Simulation summary

| compound | symmetry | method | result |
|---|---|---|---|
| VAg3 | Pm-3m | DFT-LDA | net spin moment 0.8 μB per atom |
| AgMnCrF6 | P321 | PBE+U | unit-cell parameter a 9.469 Å; cell parameter along the c axis 4.761 Å |
| Mg2Bi | I4/mmm | SevenNet-l3i5 (machine-learned potential) | lowest q = 0 optical phonon frequency ν_opt (minus sign if imaginary) 52.24 cm^-1 |
| WSe3 | Imma | GGA-PBEsol | crystallographic density D_x 7.772 g/cm3; mean nearest-neighbor separation 2.468 Å; unit-cell parameter a 7.014 Å; unit-cell parameter b 8.705 Å; cell parameter along the c axis 5.890 Å; average distance from the Se site to its 2 nearest neighbors 2.471 Å |